Calculated properties

Task: estimate the rev-vdW-DF2 result for the dissociation step *CHC → *CH + *C on the Al-terminated (110) facet of Al₃Ta (remark: this method missed its lab check; the saddle has no imaginary mode on a rigid slab).
Answer: activation barrier from the adsorbed reactant 1.14 eV

Task: estimate the HSE06 result for Co on Zr's site in monoclinic ZrO2 in P21/c (net spin 5 μB at charge +2 and 4 μB at charge +1) (remark: the same atoms are lower as another defect; the spin is unsure; such values missed their lab check).
Answer: effective phonon energy (charge +2, along the +2/+1 configuration coordinate) 34 meV, relaxation energy (charge +1, from the geometry of charge +2) 1.19 eV, Huang Rhys factor (charge +1, from the geometry of charge +2) 27, effective phonon energy (charge +1, along the +2/+1 configuration coordinate) 38 meV and emission width at 0 K (electron capture at charge +2) 0.55 eV

Q: What does r2SCAN+rVV10 give for zinc and tantalum co-doped zinc blende AlN, 25 at.% Zn and 12.5 at.% Ta on the cation sublattice (stress-free, one quasi-random Al30Zn12Ta6N48 cell)?
A: The effective coordination number of Al is 3.9, the mean bond length of Al is 1.890 Å, the effective coordination number of Ta is 3.9, the mean bond length of Ta is 1.939 Å, the effective coordination number of Zn is 3.8 and the mean bond length of Zn is 2.024 Å.

Q: What does ωB97X-D3(BJ) give for gaseous SeOBr2 (name: dibromooxoselenium)?
A: The harmonic wavenumber (mode 1 of 6 in ascending order) is 103 cm-1, the harmonic wavenumber (mode 2 of 6 in ascending order) is 210 cm-1, the harmonic wavenumber (mode 3 of 6 in ascending order) is 238 cm-1, the harmonic wavenumber (mode 4 of 6 in ascending order) is 306 cm-1, the harmonic wavenumber (mode 5 of 6 in ascending order) is 316 cm-1 and the harmonic wavenumber (mode 6 of 6 in ascending order) is 1042 cm-1.

Task: estimate the r2SCAN+rVV10 result for H2 adsorbed on amorphous Si3N4 with 4.3 NH2 and 4.3 NH per nm², carrying the product of N-H* + MoOF4 → N-MoOF3* + HF (1.16 nm² cell) (remark: not checked against measurements; one patch of a glass that a learned potential made; the slab has a lower form).
Answer: molecular adsorption energy (negative if bound) -0.08 eV

Q: What does LAK on r2SCAN geometries give for an O atom (bonded to 2 Ga and 1 Zn; 2.36 Å from the defect) at interstitial H (charge +1; as a hydroxyl; nearest metals Ga at 2.3 Å, In at 2.5 Å, Ga at 2.5 Å, Zn at 2.6 Å and Ga at 2.7 Å) in amorphous InGaZnO4 (cooled at 270 K/ps) (remark: such values missed their lab check; a learned potential made the glass)?
A: The quadrupole coupling C_Q of ¹⁷O is 4.75 MHz.

Q: What does binary-encounter-Bethe (BEB) theory on Hartree-Fock orbitals with an ωB97M-V threshold give for gaseous Zn(OtBu)2 (name: bis(tert-butoxo)zinc) (remark: not checked against measurements)?
A: The total electron-impact ionization cross section at 70 eV is 26.0 Å², the total electron-impact ionization cross section at 100 eV is 25.9 Å², the total electron-impact ionization cross section at 200 eV is 21.4 Å², the total electron-impact ionization cross section at 500 eV is 13.1 Å² and the total electron-impact ionization cross section at 1000 eV is 8.08 Å².

Task: estimate the r²SCAN result for selenium on a titanium site at an I2-type (0001) stacking fault in Ti in P6₃/mmc, No. 194 (remark: this method missed its lab check; the reference site may not be converged; this method probably overstates the magnetism).
Answer: change in the fault energy per 1% of sites (estimated for a dilute random solution) -37.2 mJ/m²

Task: estimate the r2SCAN+rVV10//rev-vdW-DF2 result for adsorbed N atom on CN-precovered Ru(0001), CN precoverage 3.9 × 10¹⁴ cm⁻² (1.02 nm² cell) (remark: the same calculation in rev-vdW-DF2 missed its lab check on clean surfaces).
Answer: formation energy (against NH3(g) and H2(g)) 0.09 eV and change in adsorption energy from the clean surface (positive if weaker) 0.47 eV

Task: estimate the r2SCAN+rVV10 result for HfO₂ in the tetragonal P42/nmc phase with 3.12% titanium substitution on the cation sublattice (stress-free, one quasi-random Hf31TiO64 cell).
Answer: effective coordination number of Ti 4.1, mean bond length of Ti 1.879 Å, effective coordination number of Hf 6.6, mean bond length of Hf 2.136 Å, effective coordination number of O 3.2 and mean bond length of O 2.126 Å

Q: What does r2SCAN on r2SCAN+rVV10 geometries give for a freestanding HfO₂ membrane with (001) faces and 6 cation layers, derived from the polar oIII polymorph (Pca2_1) (polar axis c, 1×2 cell, with 2 × (OH⁻ added on the positive face and H⁺ added on the negative face), doped with 2 Sm for Hf and 1 O vacancy per 52 Å² cell, dopants in the outermost cation layer at the polarization's positive face) (remark: not checked against measurements; includes a lasting rearrangement of the host; sensitive to the arrangement of H)?
A: The change on doping in the vacuum-level step (polarization's positive face minus polarization's negative face) is -0.31 eV.

Task: estimate the r2SCAN with semicore states result for an O atom (bonded to 2 In and 1 Ga at 1.86 to 2.15 Å) in amorphous 1:4:1 indium-gallium-zinc oxide (defect-free, quenched sample 1) (remark: such values missed their lab check; a learned potential made the glass).
Answer: quadrupole coupling C_Q of ¹⁷O 5.09 MHz

Q: What does HSE06+rVV10 on r2SCAN+rVV10 geometries give for Ag adatom on suspended single-layer 1H-MoS₂ with a single Nb_Mo substitution (remark: the same calculation in r2SCAN+rVV10 missed its lab check)?
A: The binding energy (at its deepest site, against the free atom, positive if bound) is 2.44 eV, the energy relative to the free atom (at the transition state for passing through) is 4.62 eV, the energy relative to an adatom on the pristine sheet (at its deepest site) is -1.72 eV and the energy relative to an adatom on the pristine sheet (at the transition state for passing through) is 5.35 eV.

Task: estimate the r2SCAN+rVV10 result for w-Al₀.₆₇Sc₀.₃₃N:La with La at 16.7% of cation sites ((0001) film at +3% biaxial strain, one quasi-random Al24Sc16La8N48 cell).
Answer: volume per cation site 26.68 Å³, c/a ratio 1.414, mean internal parameter u 0.4163 and mean in-plane stress (positive if tensile) 5.6 GPa

Task: estimate the PBEsol result for wurtzite AlN with Y on 16.7% of the cation sites ((0001) film at +2% biaxial strain, one quasi-random Al40Y8N48 cell) (remark: not checked against measurements).
Answer: static permittivity perpendicular to c (at fixed strain) 10.01 and static permittivity along c (at fixed strain) 12.89

Q: What does HSE06 give for the N_O–Al_Hf pair in baddeleyite-type HfO₂ (charge -1, spin 1/2, on the O site with 3 Hf at a mean 2.08 Å, about C1 symmetry, nucleus: O with 3 Hf at 2.04 to 2.14 Å, 2.81 Å from the atom with the most spin) (remark: this charge is never the stable one)?
A: The principal ¹⁷O hyperfine value (smallest in size) is -6.25 MHz, the principal ¹⁷O hyperfine value (middle in size) is -6.49 MHz, the principal ¹⁷O hyperfine value (largest in size) is -21.2 MHz and the core-polarization part of the isotropic ¹⁷O hyperfine coupling is 3.90 MHz.